First-principles data

At the r²SCAN + T-matrix and Boltzmann transport level, a Ca-for-In substitution in IGZO (ZnInGaO4) (R3m) (ordered model, charge -1, no free-carrier scattering, 1e20 defects/cm³, averaged over directions) (remark: this method missed its lab check on dopants that give free carriers; the defect's scattering is probably a little low; the real, disordered material conducts heat much less well) shows a lattice thermal conductivity at 300 K with defect scattering from force-constant changes only of 23.4 W/mK.